First-principles data

We ran HSE06 on ordered Si0.5Ge0.25Sn0.25 (R3m) (+1.6% uniaxial strain along [1-100]) and found that its calculated minimum vertical band gap is 0.323 eV.
We ran PBE+D3(BJ) on Ga4TeSe2S (P3m1) (-3% biaxial strain in the (0001) plane) and found that its εzz (z normal to the (0001) plane) is 1.963 %.